First-principles data

r2SCAN+rVV10 predicts that a single adatom of Ru on Ta(110) with one quarter of its top-layer sites taken by Ge (remark: probably depends on the cell's size; the clean slab's structure differs between functionals; the added element's arrangement is assumed) has a d_TS(ad–Ta), shortest, lowest-barrier hop of 2.31 Å, a h_TS of the easiest hop (zero at the clean surface's outermost atom) of 1.75 Å, a net atomic charge from Bader analysis at the saddle of the easiest hop of -0.83 e and a magnitude of the adatom's Hirshfeld magnetic moment (spin only) at the easiest hop's transition state of 0.00 Bohr magnetons.